Calculated properties

r2SCAN+rVV10 predicts that the molybdenum dinitride (10-14) surface in P6_3/mmc has a surface energy γ of 2.80 J m⁻².